Computed values

* stannite Cu2CdSnSe4, -1.6% biaxial strain in the (001) plane: PET-OMAD-S (machine-learned potential) E_strained − E_unstrained 2.141 meV atom⁻¹, mean biaxial stress (tension positive) -0.908 GPa
* Hg2STe in P3m1, +1% uniaxial strain along [0001]: Stillinger-Weber (force field) (remark: without LO-TO splitting) highest-frequency Γ mode without LO–TO splitting 328 cm-1
* SnSi3O8 in C2/m, at 3 GPa: WC mean atomic volume 9 Å^3/atom
* In2TeSe in Cm, -0.8% uniaxial strain along [100]: MACE-MPA-0+D3(BJ) (machine-learned potential) E_strained − E_unstrained 0.298 meV atom⁻¹, σ_uniaxial (tensile > 0) -0.363 GPa
* α-Al2O3 in R-3c, -3.6% biaxial strain in the (0001) plane: PBE static k value 10 [measured: unstrained Al2O3 (R-3c): static permittivity = 9 (substrate ceramic, at 1 MHz)]
* Ni2Ti2N3F3 in R3, +2% biaxial strain in the (0001) plane: PBE unit-cell edge length a 5.276 Å, lattice parameter c 14.62 Å, volumetric mass density 4.412 g cm⁻³, average nearest-neighbor distance 1.990 Å, shortest Ti–X distance (X in the first shell) 1.938 Å, longest Ti–X distance (X = first-shell neighbor) 2.104 Å
* ZrTiS3Se in P3m1: SevenNet-0 (machine-learned potential) (remark: doubtful: it includes the strain energy of another functional's geometry) formation energy -1.3 eV per atom
* CdZnGa4O8 in F-43m, +2.4% uniaxial strain along [110]: PBEsol E_strained − E_unstrained 3.301 meV atom⁻¹, σ_uniaxial (tensile > 0) 4.151 GPa